Calculated properties

[RPBE] hcp Ru (10-11)[1-210] symmetric tilt grain boundary containing C, Γ = 1/0.66 atoms/nm² (remark: the same calculation in r2SCAN missed its lab check): E_seg at the most stable segregation site, relative to an interstitial site in bulk Ru (negative if bound) = -0.38 eV